crystal; case; functional; remark; result
melt-quenched amorphous HfLaOx (Hf:La = 64:36); -; r2SCAN+rVV10; "a learned potential made the glass; this method failed its lab check; its conductivities tend to be low"; Allen–Feldman thermal conductivity κAF at T = 600 K 0.898 W/m·K
melt-quenched amorphous TaO (atomic ratio Ta:O = 28.6:71.4); point defect Cu(i); HSE06 hybrid DFT; "this method failed its lab check; a learned potential made the glass"; "SD of the (+3/+2) level above EV over sites 0.19 eV; SD of the (+2/+1) level above EV over sites 0.30 eV"
melt-quenched amorphous Ge–Sb–Te (27 at.% Ge, 33 at.% Sb and 40 at.% Te); -; r2SCAN+rVV10; "a learned potential made the glass; this method failed its lab check; its conductivities tend to be low"; "Allen–Feldman thermal conductivity κAF at T = 100 K 0.145 W/m·K; Allen–Feldman thermal conductivity κAF at T = 150 K 0.150 W/m·K; Allen–Feldman thermal conductivity κAF at T = 200 K 0.153 W/m·K; Allen–Feldman thermal conductivity κAF at T = 250 K 0.154 W/m·K; Allen–Feldman thermal conductivity κAF at T = 400 K 0.155 W/m·K; Allen–Feldman thermal conductivity κAF at T = 500 K 0.155 W/m·K"
amorphous In49Sn39Si12 oxide; -; r2SCAN+rVV10; a learned potential made the glass; "electronic dielectric constant 4.10; zero-frequency dielectric constant 13.8"
melt-quenched amorphous Ge–Sb–Se (14 at.% Ge, 23 at.% Sb and 63 at.% Se); -; r2SCAN+rVV10; "a learned potential made the glass; its conductivities tend to be high"; "κ_min (Cahill-Pohl, 300 K) 0.25 W/m·K; Cahill-Pohl lower limit to the thermal conductivity at high T 0.26 W/m·K; longitudinal sound velocity 2.16 km s⁻¹; shear sound velocity 1.17 km s⁻¹"
amorphous Ti85Te15 oxide; -; r2SCAN+rVV10; "a learned potential made the glass; this method failed its lab check; its conductivities tend to be low"; "Allen–Feldman (AF) thermal conductivity at T = 300 K 1.02 W/m·K; thermal diffusivity D at T = 300 K 0.407 mm²/s"
a-Mo–Ti–Nb–P (58 at.% Mo, 16 at.% Ti, 12 at.% Nb and 14 at.% P); -; r2SCAN meta-GGA; a learned potential made the glass; "specific heat capacity in the harmonic approximation at 100 K 0.180 J/g·K; specific heat capacity in the harmonic approximation at 150 K 0.237 J/g·K; specific heat capacity in the harmonic approximation at 200 K 0.266 J/g·K; specific heat capacity in the harmonic approximation at 250 K 0.282 J/g·K; specific heat capacity in the harmonic approximation at 300 K 0.291 J/g·K; specific heat capacity in the harmonic approximation at 400 K 0.302 J/g·K"
melt-quenched amorphous SiPAlOx (Si:P:Al = 88:7:5); -; r2SCAN with HSE06's shift; a learned potential made the glass; "calculated optical gap E_opt from Tauc extrapolation 7.633 eV; refractive index n at λ = 633 nm 1.479"